Computed values

Q: What does HSE give for ZnIn3SbTe4 [P1, #1] (lattice fixed to that of ZnIn3AsTe4)?
A: The mean distance to the nearest neighbour is 2.708 Å and the mean distance from the Sb site to its 4 nearest neighbours is 2.741 Å.

Q: What does GGA-PBEsol give for SrAuCuGe2 [I-4m2, #119] ((001) plane strained biaxially by +2.25%, remaining dimensions unchanged)?
A: The mean distance to the nearest neighbour is 2.736 Å, the shortest distance from Sr to its first shell of neighbours is 3.391 Å and the longest distance from Sr to its first shell of neighbours is 3.410 Å.

Q: What does r²SCAN give for BaZrCu [P4/nmm, #129] (lattice fixed to that of BaZrPt)?
A: The mean distance to the nearest neighbour is 2.942 Å and the mean distance from the Cu site to its 4 nearest neighbours is 2.705 Å.

Task: estimate the r²SCAN result for W2NbSb [P4_2/mmc, #131] (lattice fixed to that of Ta2NbSb).
Answer: mean distance to the nearest neighbour 2.699 Å and mean distance from the W site to its 14 nearest neighbours 3.062 Å

Task: estimate the r²SCAN+D3(BJ) result for Nb4C2SeSTe2 [Cm, #8] ((100) plane strained biaxially by +1.5%, remaining dimensions unchanged).
Answer: mean distance to the nearest neighbour 2.430 Å, shortest distance from Se to its first shell of neighbours 2.620 Å and longest distance from Se to its first shell of neighbours 2.631 Å

Q: What does r²SCAN give for Al7P3As4 [R3m, #160] (lattice fixed to that of Ga7P3As4)?
A: The mean distance to the nearest neighbour is 2.400 Å and the mean distance from the Al site to its 4 nearest neighbours is 2.414 Å.

Q: What does r²SCAN give for CdAlPSe [R3m, #160] (lattice fixed to that of CdAlAsSe)?
A: The mean distance to the nearest neighbour is 2.483 Å and the mean distance from the P site to its 4 nearest neighbours is 2.495 Å.

Q: What does GGA-PBEsol give for Fe6ZnSi [P4/mmm, #123] (lattice fixed to that of Fe6SnSi)?
A: The mean distance to the nearest neighbour is 2.466 Å and the mean distance from the Zn site to its 14 nearest neighbours is 2.669 Å.

Task: estimate the r²SCAN result for Ti2InAlC [P4/mmm, #123] (lattice fixed to that of Sc2InAlC).
Answer: mean distance to the nearest neighbour 2.333 Å and mean distance from the Ti site to its 2 nearest neighbours 2.304 Å

Task: estimate the r²SCAN result for Cd4Pt2InAl [P-6m2, #187] (lattice fixed to that of Mg4Pt2InAl).
Answer: mean distance to the nearest neighbour 2.687 Å and mean distance from the Cd site to its 11 nearest neighbours 2.945 Å

Q: What does r²SCAN give for Ta4NiAl [I422, #97] (lattice fixed to that of Zr4NiAl)?
A: The mean distance to the nearest neighbour is 2.754 Å and the mean distance from the Ta site to its 15 nearest neighbours is 3.232 Å.

Task: estimate the r²SCAN result for L10 VPt ((001) plane strained biaxially by +2%, remaining dimensions unchanged).
Answer: mean distance to the nearest neighbour 2.738 Å, shortest distance from Pt to its first shell of neighbours 2.738 Å and longest distance from Pt to its first shell of neighbours 2.743 Å

Task: estimate the GGA-PBEsol result for TiCu2Zn [Fm-3m, #225] (lattice fixed to that of ZrCu2Zn).
Answer: mean distance to the nearest neighbour 2.654 Å and mean distance from the Ti site to its 8 nearest neighbours 2.654 Å

Task: estimate the r²SCAN result for Fr2CsCuF6 [Fm-3m, #225] (lattice fixed to that of Fr2CsAgF6).
Answer: mean distance to the nearest neighbour 2.326 Å and mean distance from the Cu site to its 6 nearest neighbours 1.918 Å

Q: What does GGA-PBEsol give for LaAgTe2 [P-42_1m, #113] (lattice fixed to that of TbAgTe2)?
A: The mean distance to the nearest neighbour is 2.938 Å and the mean distance from the La site to its 6 nearest neighbours is 3.073 Å.

Task: estimate the GGA-PBEsol result for Ba2SiAl [R3m, #160] (lattice fixed to that of Ba2GaAl).
Answer: mean distance to the nearest neighbour 3.003 Å and mean distance from the Si site to its 3 nearest neighbours 2.564 Å

Q: What does GGA-PBEsol give for BaZnGe [P6_3/mmc, #194] (lattice fixed to that of CaZnGe)?
A: The mean distance to the nearest neighbour is 2.692 Å and the mean distance from the Ba site to its 12 nearest neighbours is 3.172 Å.

Q: What does GGA-PBEsol give for Li2YRhO4 [P2/m, #10] (lattice fixed to that of Li2ScRhO4)?
A: The mean distance to the nearest neighbour is 2.036 Å and the mean distance from the Y site to its 6 nearest neighbours is 2.195 Å.

Q: What does r²SCAN give for BaNiSn3 [I4mm, #107] ((001) plane strained biaxially by +2%, remaining dimensions unchanged)?
A: The mean distance to the nearest neighbour is 2.804 Å, the shortest distance from Ni to its first shell of neighbours is 2.575 Å and the longest distance from Ni to its first shell of neighbours is 2.647 Å.

Task: estimate the r²SCAN result for Ca2AuCuP2 [P-6m2, #187] ((10-10) plane strained biaxially by +1%, remaining dimensions unchanged).
Answer: mean distance to the nearest neighbour 2.633 Å, shortest distance from P to its first shell of neighbours 2.397 Å and longest distance from P to its first shell of neighbours 2.414 Å

Q: What does r²SCAN give for TiPtPd2 [Cmcm, #63] (lattice fixed to that of TiPtNi2)?
A: The mean distance to the nearest neighbour is 2.591 Å and the mean distance from the Pd site to its 12 nearest neighbours is 2.617 Å.

Task: estimate the r²SCAN+rVV10 result for Hf2SSe2Te [P3m1, #156] (lattice fixed to that of Ge2SSe2Te).
Answer: mean distance to the nearest neighbour 2.621 Å and mean distance from the Hf site to its first shell of neighbours 2.587 Å

Task: estimate the r²SCAN result for BaMgAl3 [I-4m2, #119] (uniaxially strained by +2% along [100], zero transverse strain).
Answer: mean distance to the nearest neighbour 2.918 Å, shortest distance from Ba to its first shell of neighbours 3.562 Å and longest distance from Ba to its first shell of neighbours 3.783 Å

Task: estimate the r²SCAN result for Zn2HgSe2Te [Cm, #8] (+1.5% shear deformation between [100] and [010]).
Answer: mean distance to the nearest neighbour 2.536 Å, shortest distance from Se to its first shell of neighbours 2.458 Å and longest distance from Se to its first shell of neighbours 2.626 Å

Task: estimate the r²SCAN result for LN-type ZnSnO3 (uniaxially strained by +4.5% along [1-100], zero transverse strain).
Answer: mean distance to the nearest neighbour 2.025 Å, shortest distance from Sn to its first shell of neighbours 2.050 Å and longest distance from Sn to its first shell of neighbours 2.151 Å

Q: What does r²SCAN give for CsAuBr6 [R-3, #148]?
A: The mean distance to the nearest neighbour is 2.663 Å, the lattice constant a is 10.13 Å, the lattice constant c is 9.108 Å and the mean distance from the Br site to its first shell of neighbours is 2.513 Å.

Task: estimate the r²SCAN result for wurtzite ZnTe (+1.2% shear deformation between [11-20] and [0001]).
Answer: mean distance to the nearest neighbour 2.644 Å, shortest distance from Zn to its first shell of neighbours 2.644 Å and longest distance from Zn to its first shell of neighbours 2.651 Å

Task: estimate the r²SCAN+D3(BJ) result for CdHg3O4 [Pm] (+2% biaxial strain in the (010) plane, other dimensions held).
Answer: mean distance to the nearest neighbour 2.056 Å, shortest distance from O to its first shell of neighbours 2.022 Å and longest distance from O to its first shell of neighbours 2.146 Å

Q: What does r²SCAN give for Ti3Zn2Cd [Cmmm] (on the lattice of Ti3Zn2Ga)?
A: The mean distance to the nearest neighbour is 2.722 Å and the mean distance from the Cd site to its 12 nearest neighbours is 2.807 Å.

Task: estimate the r²SCAN result for K2RbBiF6 [R3, #146] ((11-20) plane strained biaxially by +3%, remaining dimensions unchanged).
Answer: mean distance to the nearest neighbour 2.405 Å, shortest distance from K to its first shell of neighbours 2.655 Å and longest distance from K to its first shell of neighbours 2.777 Å

Q: What does r²SCAN give for Y2AgSi [Fm-3m, #225] (lattice fixed to that of La2AgSi)?
A: The mean distance to the nearest neighbour is 3.258 Å and the mean distance from the Y site to its 8 nearest neighbours is 3.258 Å.

Q: What does r²SCAN give for Mo3AlGa2Sb3 [Fmm2] (-2.4% biaxial strain in the (100) plane, other dimensions held)?
A: The mean distance to the nearest neighbour is 2.720 Å, the shortest distance from Sb to its first shell of neighbours is 2.710 Å and the longest distance from Sb to its first shell of neighbours is 2.863 Å.